First-principles data

Q: What does r2SCAN+rVV10//rev-vdW-DF2 give for the elementary step RhF6* → RhF5* + F* on C2H5-covered Rh(111) with 5.0 preadsorbed C2H5 per nm² (A = 1.01 nm²) (remark: the same calculation in rev-vdW-DF2 missed its lab check on clean surfaces' barriers; the slab's lower magnetic state isn't used; it binds differently on the clean surface)?
A: The transition-state energy relative to that on the clean surface, both referenced to the gas phase is 0.16 eV.

Task: estimate the r²SCAN result for an O atom (bonded to 1 In and 2 Ga at 1.85 to 2.11 Å) in a-In-Ga-O (cation ratio In:Ga = 1:2) (defect-free, melt-quenched sample 8) (remark: such values missed their lab check; a learned potential made the glass).
Answer: C_Q(¹⁷O) 4.77 MHz and quadrupolar asymmetry 0.30

Q: What does HSE give for a scandium–nitrogen defect pair (Sc_Ga–N_i) in wurtzite GaN (space group P6_3mc) (charge +2, spin 1/2, about Cs symmetry, nucleus: N with 3 Ga at 1.92 to 1.96 Å and 1 Sc at 2.03 Å, 2.8 Å from the atom with the most spin, mean of 2 alike)?
A: The ¹⁴N Fermi contact hyperfine constant is 2.56 MHz, the ¹⁴N anisotropic hyperfine constant b (A∥ = a + 2b) is 1.04 MHz, the quadrupolar coupling constant C_Q for nitrogen-14 is -2.13 MHz, the η_EFG is 0.18, the N↑ − N↓ in the atom's Voronoi cell is 0.017 electrons and the s-orbital spin population in the atom's PAW sphere is 0.001 electrons.

Q: What does binary-encounter-Bethe (BEB) theory on G0W0 levels//ωB97X-D3(BJ) give for gaseous Si(iPr)F3 (name: trifluoro(isopropyl)silane) (remark: this method missed its lab check)?
A: The maximum total electron-impact ionization cross section is 13.7 Å².